DD-PBE0 on r2SCAN geometries gives an excess Ni atom in non-crystalline HfSiO₄ (average of the lowest-energy sites of the cells) (remark: not checked against measurements; a learned potential made the glass) a (+2/+1) double donor level above the valence band of 4.09 eV. r2SCAN+rVV10 with HSE06 band edges + a polaron self-interaction correction predicts that the point defect Clᵢ in ordered Mg₀.₅Zn₀.₅Se (P-4m2, No. 115) (ordered phase of the alloy) (remark: a lower state may be missing; a charge may not be stable; the host's gap may be too narrow; the guest may have taken a host atom's site) has a (+1/0) donor level above the valence band of 1.49 eV and a (+1/0) donor level below the conduction band of 1.45 eV. HSE gives Mn on Mg's site in MgO (Fm-3m) (net spin 3 μB at charge +2 and 4 μB at charge +1) a (+2/+1) double donor level above the valence band of 1.64 eV and a (+2/+1) double donor level below the conduction band of 4.90 eV. DD-r2SCAN gives a nearest-neighbor Be_Si–S_C pair in 4H-silicon carbide (P6₃mc, No. 186) (most stable configuration of each charge state) (remark: not checked against measurements) a (+1/0) donor level above the valence band of 0.25 eV, a pressure dependence of the (+1/0) level above EV, d(ET − EV)/dP of -4 meV/GPa and a ∂(E_CBM − ε(+1/0))/∂P of 7 meV/GPa.